Calculated properties

Crystal & Case & Method & Remark & Adsorption free energy in the harmonic approximation at 200 °C and 10 Pa [eV] & Adsorption free energy in the harmonic approximation at 300 °C and 10 Pa [eV] & Adsorption free energy in the harmonic approximation at 400 °C and 10 Pa [eV] \\
\hline
Ti(CH3)2Cp2 adsorbed on Al-terminated Al3Ti(110) & - & r²SCAN+rVV10//rev-vdW-DF2 & the same calculation in rev-vdW-DF2 missed its lab check on binding energies; some starts fell apart, so it may be short-lived & 0.66 & 0.92 & 1.19 \\
CuI adsorbed on Al-terminated θ-CuAl2(001) & - & rev-vdW-DF2 & this method missed its lab check on binding energies & -1.98 & -1.73 & -1.49 \\
N2O/Ru(0001) & - & rev-vdW-DF2 & this method missed its lab check on binding energies; some starts fell apart, so it may be short-lived & -0.07 & 0.18 & 0.43 \\
cyclo[C(CH2CH3)(SiCl3)CHCHCHCH] on Ru/Si-terminated RuSi(110) in the CsCl structure type & - & r²SCAN+rVV10//rev-vdW-DF2 & the same calculation in rev-vdW-DF2 missed its lab check on binding energies & 0.43 & 0.74 & 1.05 \\
Al(EtCp)I2 adsorbed on Al/Co-terminated CoAl(110) & - & RPBE//rev-vdW-DF2 & the same calculation in rev-vdW-DF2 missed its lab check on binding energies; a bond is so stretched that an adsorbate may be little more than its pieces; some starts fell apart, so it may be short-lived & -0.19 & 0.13 & 0.45 \\
SiO adsorbed on Mo(110) & - & RPBE//rev-vdW-DF2 & the same calculation in rev-vdW-DF2 missed its lab check on binding energies & -1.48 & -1.24 & -0.99 \\
cyclopentadiene adsorbed on Ni(111) & - & rev-vdW-DF2 & this method missed its lab check on binding energies & -0.43 & -0.16 & 0.11 \\
BHCl2/Rh(111) & - & rev-vdW-DF2 & this method missed its lab check on binding energies & -0.54 & -0.29 & -0.04 \\
Al(N(CH3)2)I2 adspecies on the (111) surface of Al/Sc-terminated Al3Sc & - & r²SCAN+rVV10//rev-vdW-DF2 & the same calculation in rev-vdW-DF2 missed its lab check on binding energies & -1.00 & -0.72 & -0.44 \\
SiCl3N(CH3)2/C49-TiSi2(021) (Si-terminated, a < c < b) & - & rev-vdW-DF2 & this method missed its lab check on binding energies & 0.68 & 0.95 & 1.22 \\
SiH3I adsorbed on Ni/Si-terminated NiSi(111) & - & optB88-vdW//rev-vdW-DF2 & the same calculation in rev-vdW-DF2 missed its lab check on binding energies & 0.57 & 0.80 & 1.02 \\
SiCl2I2 on Si-terminated tetragonal WSi2(112) & - & RPBE//rev-vdW-DF2 & the same calculation in rev-vdW-DF2 missed its lab check on binding energies; an adsorbate has partly split & 0.77 & 1.02 & 1.26 \\
Co(Me-amd)2 adsorbed on Co(0001) & Me-amd: N,N'-dimethylacetamidinate & optB88-vdW//rev-vdW-DF2 & the same calculation in rev-vdW-DF2 missed its lab check on binding energies & -1.37 & -0.94 & -0.52 \\
atomic I adsorbed on Al/Ir-terminated IrAl(110) & - & r²SCAN+rVV10//rev-vdW-DF2 & the same calculation in rev-vdW-DF2 missed its lab check on binding energies & -2.09 & -1.89 & -1.68 \\
CH3CHO adsorbed on Co/Si-terminated CoSi2(110) & - & rev-vdW-DF2 & this method missed its lab check on binding energies & -0.35 & -0.07 & 0.20 \\
WOF4 adsorbed on W(110) & - & r²SCAN+rVV10//rev-vdW-DF2 & the same calculation in rev-vdW-DF2 missed its lab check on binding energies & -2.05 & -1.77 & -1.50 \\
CH3CH2CH2CH3 adsorbed on Mo/Si-terminated tetragonal MoSi2(110) & - & rev-vdW-DF2 & this method missed its lab check on binding energies & 0.61 & 0.85 & 1.09 \\
AlH2(CH3) on Al-terminated Al3Ta(110) & - & optB88-vdW//rev-vdW-DF2 & the same calculation in rev-vdW-DF2 missed its lab check on binding energies & -0.77 & -0.50 & -0.23 \\
CH3OH adsorbed on Ni-terminated δ-Ni2Si(100) (axes b < a < c) & - & r²SCAN+rVV10//rev-vdW-DF2 & the same calculation in rev-vdW-DF2 missed its lab check on binding energies & 0.19 & 0.42 & 0.65 \\
C2H2 adsorbed on Hf/N-terminated HfN(100) & - & RPBE//rev-vdW-DF2 & the same calculation in rev-vdW-DF2 missed its lab check on binding energies; the program warned about an electronic state & -0.27 & -0.03 & 0.21 \\
BH2N(C(CH3)(NCH3))(CH3)/Cu(111) & - & optB88-vdW//rev-vdW-DF2 & the same calculation in rev-vdW-DF2 missed its lab check on binding energies & 0.27 & 0.58 & 0.88 \\
cyclo[CH(SiI3)CHCHCHCH] adsorbed on Si-terminated IrSi(011) (axes b < a < c) & - & r²SCAN+rVV10//rev-vdW-DF2 & the same calculation in rev-vdW-DF2 missed its lab check on binding energies & -0.72 & -0.39 & -0.06 \\
MoOBr4 on Si-terminated Mo3Si(110) & - & RPBE//rev-vdW-DF2 & the same calculation in rev-vdW-DF2 missed its lab check on binding energies & -0.44 & -0.15 & 0.13 \\
CH3CH(CH3)NCCH2 on Si-terminated NiSi2(111) & - & optB88-vdW//rev-vdW-DF2 & the same calculation in rev-vdW-DF2 missed its lab check on binding energies & -0.73 & -0.42 & -0.11 \\
SiCl2 on Si-terminated Mo5Si3(110) & - & r²SCAN+rVV10//rev-vdW-DF2 & the same calculation in rev-vdW-DF2 missed its lab check on binding energies & -1.58 & -1.33 & -1.07 \\
Al(CH3CH(CH2)CH3)2Cp adsorbed on Al-terminated RuAl(100) & - & rev-vdW-DF2 & this method missed its lab check on binding energies & -0.28 & 0.05 & 0.38 \\
SiCl3OCH3 on Si-terminated NbSi2(10-12) & - & rev-vdW-DF2 & this method missed its lab check on binding energies & 0.79 & 1.04 & 1.29 \\
cyclo[C(CH2CH3)CH2CH2CH2CH] adsorbed on Ir(211) & - & optB88-vdW//rev-vdW-DF2 & the same calculation in rev-vdW-DF2 missed its lab check on binding energies & -0.98 & -0.69 & -0.41 \\
Al(acac)(CH3CH(CH2)CH3)2 on the mixed Al/Ni termination of NiAl(110) & acac: acetylacetonate & rev-vdW-DF2 & this method missed its lab check on binding energies & 0.47 & 0.82 & 1.17 \\
Hacac adsorbed on Al/Rh-terminated RhAl(110) & Hacac: acetylacetone (enol) & rev-vdW-DF2 & this method missed its lab check on binding energies & 0.34 & 0.67 & 0.98 \\